Calculated properties

* Al(Me-amd)(C2H5)2 adsorbed on Al-terminated RuAl(100), Me-amd: N,N'-dimethylacetamidinate: r2SCAN+rVV10//rev-vdW-DF2 (remark: the same calculation in rev-vdW-DF2 missed its lab check) Ead (negative = bound) -2.10 eV, formation energy referenced to solid Al and gas-phase CH4, NH3 and H2 4.91 eV
* clean Cu2O(111) surface, ordered monolayer of the carboxylic acid C13H26O2 (R-COOH → RCOO* + H*, R = dodecyl, H* on a surface anion), molecular coverage 4.84 nm⁻², 3 per periodic cell: rev-vdW-DF2 (remark: this kind of calculation missed its lab check; such changes were mostly too negative; a non-stoichiometric surface may be more stable; not every molecule is bonded to the surface; protons moved, so the layer isn't quite the equation's product; includes a rearrangement of the surface) coating-induced vacuum level shift without band bending -1.54 eV
* O vacancy near the Al2O3-on-Si(001) interface after H addition to the defect, 0.2 Å into the amorphous Al2O3 from interface 1, the upper (001) face of Si against Al2O3: HISS (remark: one site in one model; a metastable level in HSE06; the same calculation in HSE06 missed its lab check) (+1/0) charge transition level above the Si VBM 1.30 eV
* gas-phase reaction AlI3 + HF → AlFI2 + HI: ωB97M(2)//PBE0-D3(BJ) (remark: not checked against measurements; the reactants first form a complex; the barrier from the reactants' complex may be much higher) apparent enthalpy barrier of the single step at 298 K, relative to infinitely separated reactants -22.8 kJ mol⁻¹
* InGaZnO4 (indium gallium zinc oxide) in No. 10, Ga_Zn–O_i center, Ga and Zn ordered in rows, charge 0, spin 1/2, about C1 symmetry, nucleus: Ga with 5 O at 1.81 to 2.18 Å, 1.81 Å from the atom with the most spin: PBEsol on HSE06 geometries (remark: this charge is never the stable one; the isotropic part lacks core polarization) ⁶⁹Ga isotropic hyperfine coupling -62.5 MHz, anisotropic part (A∥ − a_iso)/2 of the ⁶⁹Ga hyperfine interaction -0.60 MHz
* reaction Ru(cod)(CO)3(g) + 2 H2(g) → Ru(s) + 4 C2H4(g) + 3 CO(g), cod: 1,5-cyclooctadiene: RPBE//rev-vdW-DF2 (remark: this method missed its lab check, putting depositions too far uphill) ΔE_elec of reaction 2.41 eV, ΔG at 200 °C with each gas at 1 bar -1.13 eV, ΔG at 300 °C with each gas at 1 bar -1.85 eV, ΔG at 400 °C with each gas at 1 bar -2.55 eV
* ordered Hf0.5Zr0.5O2 in No. 7, Mg_Hf–H_i center, ordered phase of the alloy, minimum-energy defect configuration at each q: r2SCAN (remark: not checked against measurements) lowest eigenvalue of the elastic dipole tensor in charge state -1, with the Fermi level at the VBM (positive for lattice expansion) 0.0 eV, intermediate principal value of the force dipole tensor (elastic dipole, positive for dilation of the crystal) in the -1 charge state, EF at the valence band top 2.4 eV, largest principal value of the elastic dipole tensor in charge state -1 with the Fermi level at the VBM (positive for lattice expansion) 5.3 eV
* gas-phase dissociation Rh(acac)(CO)⁺ → Rh(acac)⁺ + CO, acac: acetylacetonato: ωB97M-V//ωB97X-D3(BJ) (remark: not checked against measurements) dissociation energy (T = 0 K) 1.54 eV